First-principles data

According to r²SCAN-D4//ωB97X-D3(BJ), gaseous CoFCl(tmeda)⁺ (quintet, cation of: chlorofluoro(tetramethylethylenediamine)cobalt) has a ΔE(quintet → triplet) excluding zero-point energy of 0.38 eV.